DFT results

Compound & Case & Method & Remark & ¹⁷O QCC (C_Q) [MHz] \\
\hline
reduced-density amorphous InGaZnO4 (ρ = 5.53 g cm⁻³) & O atom (bonded to 1 Ga and 2 Zn at 1.83 to 1.91 Å), quenched sample no. 7, free of defects & HSE06 on r²SCAN geometries & such values missed their lab check; a learned potential made the glass & 5.48 \\